Computed values

At the DFT (r2SCAN) level, an O atom (bonded to 1 Ga and 3 Zn; 3.10 Å from the defect) at interstitial H (charge +1; as a hydroxyl; nearest metals Zn at 2.5 Å, Zn at 2.5 Å, In at 2.6 Å, Zn at 2.7 Å and Ga at 3.1 Å) in amorphous InGaZnO₄ (a-InGaZnO₄) (remark: not checked against measurements; a learned potential made the glass; includes a lasting rearrangement of the glass; without the cell's charged background, about 0.2 eV higher per unit of positive charge; with the core hole its sign may differ) shows an O 1s binding energy shift without final-state effects, relative to the O average in the defect-free film of 0.78 eV and an initial-state O 1s core-level binding energy shift relative to the same atom in the defect-free structure of 0.07 eV.
At the DFT (r2SCAN) level, an O atom (bonded to 3 In and 1 Zn; 3.83 Å from the defect) at interstitial H (charge -1; as H on metal; nearest metals Zn at 1.6 Å, In at 2.1 Å, In at 2.9 Å, In at 3.0 Å and In at 3.1 Å) in amorphous In-Ga-Zn oxide (In:Ga:Zn = 4:2:3) (remark: not checked against measurements; a learned potential made the glass; usually not the lowest form at this charge; without the cell's charged background, about 0.2 eV higher per unit of positive charge; with the core hole its sign may differ) shows an O 1s binding energy shift without final-state effects, relative to the O average in the defect-free film of 0.29 eV and an initial-state O 1s core-level binding energy shift relative to the same atom in the defect-free structure of 0.03 eV.
According to PBEsol on r2SCAN geometries, the model's only O atom bonded to one Pt and one Si in the amorphous SiO2 in a stack of pair of Pt(111) electrodes separated by amorphous SiO₂ (remark: atoms' shifts narrowly missed their lab check; one small model of the interface; the stack has a lower, rebuilt form; the shift's zero is unsure by a few tenths of an eV) has an initial-state O 1s binding-energy shift (relative to the mean line 3 to 5.5 Å from the metal in the amorphous SiO2) of -0.25 eV.
At the DFT (r2SCAN) level, an O atom (bonded to 4 In; 3.91 Å from the defect) at interstitial H (charge -1; as a hydroxyl; nearest metals In at 2.6 Å, In at 2.7 Å, In at 2.8 Å, In at 2.8 Å and In at 3.1 Å) in amorphous In₂O₃ (a-In₂O₃) (remark: not checked against measurements; a learned potential made the glass; it may ionize in a larger cell; metals trap two of the electrons, and in HSE06 such forms are almost never as stable as charge +1; includes a lasting rearrangement of the glass; without the cell's charged background, about 0.2 eV higher per unit of positive charge; with the core hole its sign may differ) shows an O 1s binding energy shift without final-state effects, relative to the O average in the defect-free film of -0.15 eV and an initial-state O 1s core-level binding energy shift relative to the same atom in the defect-free structure of 0.10 eV.